{"compound": "ordered inverse spinel zinc orthostannate", "space_group": "P4_122", "system": "Zn-site Be, lattice site of multiplicity 4 and Wyckoff letter a, bonded to 6 O, bond lengths averaging 2.13 Å", "method": "DD-RSH-CAM", "zero phonon line (electron capture at charge +1) [eV]": 2.99, "relaxation energy (electron capture at charge +1) [eV]": 1.38, "mean phonon energy (electron capture at charge +1) [meV]": 51, "lower bound on the Huang Rhys factor (electron capture at charge +1)": 27.3, "classical barrier to nonradiative capture (electron capture at charge +1) [eV]": 0.47, "emission peak if radiative (electron capture at charge +1) [eV]": 1.61}
{"compound": "SiH2Cl adsorbed on the Si-terminated TaSi2(10-12) surface precovered with 11.8 Si atoms/nm²", "system": "1.53 nm² of surface per periodic cell", "method": "rev-vdW-DF2", "shortest bond from adsorbate Si to surface Si [Å]": 2.34, "Si-H bond length within the adsorbate [Å]": 1.49, "Si-Cl bond length within the adsorbate [Å]": 2.08}
{"compound": "alpha-quartz silica", "space_group": "P3_221", "system": "Si-site Ag, total magnetic moment 0 μB for q = -1 and 1 μB for q = -2", "method": "DD-r2SCAN", "remark": "a lower electronic state was found; one vibration describes it poorly; such values missed their lab check", "Huang Rhys factor (charge -1, from the geometry of charge -2)": 75, "effective phonon energy (charge -1, along the -1/-2 configuration coordinate) [meV]": 16, "Huang Rhys factor (charge -2, from the geometry of charge -1)": 90, "effective phonon energy (charge -2, along the -1/-2 configuration coordinate) [meV]": 17, "emission width at 0 K (electron capture at charge -1) [eV]": 0.50, "emission width at 0 K (hole capture at charge -2) [eV]": 0.51}
{"compound": "single W atom adsorbed on Fe(100)", "method": "RPBE", "distance to the nearest Fe atom (at its lowest site) [Å]": 2.38, "height above the clean surface's outermost atom (at its lowest site) [Å]": 1.30, "Bader charge (at its lowest site) [e]": -0.03, "magnitude of its Hirshfeld spin moment (at its lowest site) [μB]": 1.24}
{"compound": "an intermediate of the gas-phase ligand exchange NbH3Cp2 + Al(CH3)3 → NbH3(CH3)Cp + Al(CH3)2Cp", "system": "singlet, with both the old and the new bonds", "method": "ωB97X-D3(BJ)", "Nb-C distance (bond that the reaction breaks) [Å]": 2.72, "Nb-C Mayer bond order (bond that the reaction breaks)": 0.56, "Al-C distance (bond that the reaction breaks) [Å]": 2.00, "Al-C Mayer bond order (bond that the reaction breaks)": 0.75, "Nb-C distance (bond that the reaction forms) [Å]": 2.48, "Nb-C Mayer bond order (bond that the reaction forms)": 0.45}
{"compound": "antipolar Pbca phase of HfO2 with 3.12% of anion sites occupied by N and 1.56% of O sites left vacant for charge compensation", "system": "epitaxially constrained to the polar phase's 0% biaxially strained (111) plane, in its own most stable orientation, Hf32O61N2 cell", "method": "LDA", "remark": "not checked against measurements", "computed band gap (counting any defect levels) [eV]": 3.3}
{"compound": "a-LaAlO3", "system": "reaction Al-O + CH3OH → Al-OCH3 + H-O of one molecule with one Al-O bond, at one 1.78 Å bond picked for a low transition state and for a low product, with the attacked Al bonded to 4 O, and the leaving O to 3 Al and 1 La at angles of 91°, 92° and 175° to the bond", "method": "PBE0-D3(BJ) on r2SCAN+rVV10 geometries", "remark": "the same calculation in r2SCAN+rVV10 missed its lab check on reaction energies; a learned potential made the glass; other bonds change too; the search is unsure in glasses with a metal; the attacked bond doesn't fully break", "reaction energy (from the free gas and the empty glass, negative if favourable) [eV]": -0.61}
{"compound": "reactant complex of the gas-phase abstraction Rh(EtCp)(CO)2 + Cl → Rh(cyclo[C(CHCH3)CHCHCHCH])(CO)2 + HCl", "system": "spin multiplicity 2", "method": "PW6B95-D3(BJ)//ωB97X-D3(BJ)", "remark": "not checked against measurements", "enthalpy at 298 K relative to the separated reactants [kJ/mol]": -152.8}
{"compound": "surface CoH(PF3)4 splitting into CoH(PF3)3 and PF3, all adsorbed, on Co/Si-terminated CoSi(100) precovered with 5.1 CH3 per nm²", "system": "1.56 nm² of surface per periodic cell", "method": "rev-vdW-DF2", "remark": "this method missed its lab check on clean surfaces' barriers; only an estimate, as no saddle converged", "energy of the transition state relative to the gas-phase reactant [eV]": 0.88}
{"compound": "single Y adatom on clean NiSi(010) (Pnma setting with b as the shortest axis)", "method": "rev-vdW-DF2", "remark": "the same calculation in r2SCAN+rVV10 missed its lab check on metal adatoms; the adatom is metastable, as it's lower once it enters or rearranges the surface; the thin slab distorts; the surface is metastable, as it has a lower form", "adsorption energy from the free atom (negative if bound) [eV]": -5.864}
{"compound": "RuCp2 adsorbed on Ru(0001) precovered with 3.8 CO per nm²", "system": "1.59 nm² of surface per periodic cell", "method": "rev-vdW-DF2", "shortest bond from adsorbate C to surface Ru [Å]": 2.35, "longest Ru-C bond length within the adsorbate [Å]": 2.22, "longest C-C bond length within the adsorbate [Å]": 1.47}
{"compound": "amorphous In-Ga-Zn-O (In:Ga:Zn = 4:1:1)", "system": "Zn atom (neighbours O at 1.86, 1.91, 2.01 and 2.17 Å; nearest metal In at 3.10 Å; 3.87 Å from the defect) at interstitial H (charge +1; as a hydroxyl; nearest metals Ga at 2.7 Å, Ga at 2.7 Å, In at 2.8 Å, In at 2.8 Å and In at 3.0 Å)", "method": "LAK on r2SCAN geometries", "remark": "such values missed their lab check; a learned potential made the glass", "quadrupole coupling C_Q of ⁶⁷Zn [MHz]": -26.8, "field-gradient asymmetry η": 0.74}
{"compound": "3C-SiC", "space_group": "F-43m", "system": "B on C's site, net spin 1 μB at charge 0 and 0 μB at charge -1", "method": "HISS", "remark": "this method missed its lab check", "transition level above valence band (0/-1) [eV]": 0.90, "transition level below conduction band (0/-1) [eV]": 1.85, "experiment": "SiC (3C, F-43m): defect level above the valence band 0.3 eV (for B, acceptor, shallow level), defect level above the valence band 0.3 eV (for B, acceptor, shallow boron level)"}
{"compound": "argutite (germanium dioxide)", "system": "Ge-site Cd, charge -1, spin 1/2, about D2h symmetry, nucleus: Ge with 6 O at 1.87 to 1.91 Å, 5.76 Å from the atom with the most spin, mean of 2 alike", "method": "PBEsol on HSE06 geometries", "net spin on the atom (in its Voronoi cell) [electrons]": 0.000}
{"compound": "the gas-phase protolysis Ta(CH3O)Cl4 + CH3OH → Ta(CH3O)2Cl3 + HCl", "method": "ωB97M-V//ωB97X-D3(BJ)", "Eckart tunneling factor at the highest transition state (100 °C)": 1, "Eckart tunneling factor at the highest transition state (200 °C)": 1, "Eckart tunneling factor at the highest transition state (300 °C)": 1, "Eckart tunneling factor at the highest transition state (400 °C)": 1}
{"compound": "single W adatom on the Cu(111) surface alloy with 25 at.% Mn in the outermost layer", "method": "GGA-PBEsol", "remark": "functionals disagree on its spin; the added element's arrangement is assumed", "energy change on exchange with a surface atom [eV]": -1.259}